DFT results

When the β-Mo2N(100)/rhombohedral aluminum carbide (0001) interface is calculated with r2SCAN+rVV10 (remark: this method failed a lab check: work of separation), the work of separation W_sep is 2.16 J/m^2.
We ran r2SCAN+rVV10 on the tetragonal cadmium silicon arsenide (101)/tetragonal zinc germanium arsenide (101) interface, coincidence cell 2 and found that its ideal work of separation is 1.62 J/m^2, its shortest cross-interface distance d_min is 2.36 Å and its interfacial dipole is -0.23 eV.
When trigonal SrGeTeO6(11-20)/rhombohedral praseodymium aluminate (10-11) is calculated with r2SCAN+rVV10 with HSE06 band edges (remark: 4f levels left out), the valence band lineup (SrGeTeO6 measured from PrAlO3) is -2.36 eV and the conduction band lineup (SrGeTeO6 measured from PrAlO3) is -2.55 eV.
When Fd-3m TiW(111) [bcc (111)] on P-3m1 MgI2(01-11) is calculated with r2SCAN+rVV10 (remark: this method failed a lab check: work of separation), the work of separation W_sep is 1.27 J/m^2.
We ran r2SCAN+rVV10 with HSE06 band edges on the hafnium disulfide/magnesium thioaluminate vdW heterojunction (remark: this method failed a lab check: barrier for holes) and found that its valence band lineup (MgAl2S4 measured from HfS2) is 0.939 eV.
We ran r2SCAN+rVV10 on the rock-salt cadmium oxide (100)/silica(001) [I-42d] interface and found that its shortest film–substrate distance is 1.70 Å and its interfacial dipole is -4.00 eV.
When a crystalline Ta3WN4/amorphous hafnium oxide stack, with 7 interfacial O atoms per nm² is calculated with r2SCAN with HSE06 band edges (remark: a learned potential made the glass; doubtful), the Φ_Bp is 2.706 eV.
When a gallium nitride channel with an amorphous Ge0.5Hf0.5O1.45N0.36 dielectric is calculated with r2SCAN with hybrid band edges (remark: a learned potential made the glass), the hole injection barrier is 0.482 eV.
When the α-FeSi2/indium arsenide (001) interface is calculated with r2SCAN, the interfacial energy σ is 1.97 J/m^2.
When a gallium nitride channel with an amorphous Pr0.6Mg0.4O1.3 dielectric is calculated with r2SCAN with hybrid band edges (remark: a learned potential made the glass; 4f levels left out), the hole injection barrier is 0.669 eV.
When the fcc aluminum(110)/orthorhombic lanthanum scandate (100) interface is calculated with r2SCAN+rVV10, the shortest film–substrate distance is 1.78 Å and the interfacial dipole is 1.14 eV.
We ran r2SCAN+rVV10 on the trigonal silica(10-10)/cubic ruthenium aluminide (110) interface (remark: this method missed its lab check) and found that its total (electronic + ionic) dielectric constant of the film's bulk phase along the interface normal is 4.51 and its bulk ε_∞ of the film material along the surface normal is 2.43.